Computed values

r²SCAN+rVV10 predicts that C<sub>12</sub>H<sub>24</sub>Br<sub>2</sub>FeN<sub>24</sub>O<sub>6</sub> in P-1 has a bulk-to-shear modulus ratio of 2.33, a speed of sound (longitudinal) of 4.48 km s⁻¹, a transverse speed of sound of 2.34 km s⁻¹, a v<sub>m</sub> of 2.62 km s⁻¹, a Debye temperature of 363 K and a minimum lattice thermal conductivity of 1.1 W/(m·K).

r2SCAN meta-GGA predicts that rubidium-intercalated graphite (RbC<sub>8</sub>) has a stiffness coefficient c<sub>11</sub> of 626 GPa, a stiffness coefficient c<sub>12</sub> of 84.7 GPa, a stiffness coefficient c<sub>13</sub> of 5.6 GPa, a stiffness coefficient c<sub>22</sub> of 626 GPa, a stiffness coefficient c<sub>23</sub> of 6.2 GPa and a stiffness coefficient c<sub>33</sub> of 48.0 GPa.

r2SCAN meta-GGA predicts that YAg<sub>2</sub>In in Fm-3m has an occupation n_5p per In atom of 2.7 and an occupied In 5p band centre relative to E<sub>F</sub> of -2.45 eV.

r²SCAN+rVV10 shifted to the HSE06 gap gives ZnCl<sub>6</sub> in P-1 a refractive index in the long-wavelength limit of 1.95, an optical dielectric constant of 3.82, a n(589 nm) of 2.02, a long-wavelength birefringence of 0.690, a birefringence at a wavelength of 589 nm of 0.808 and a direct optical absorption onset E<sub>onset</sub> at 1 μm⁻¹ of 3.82 eV.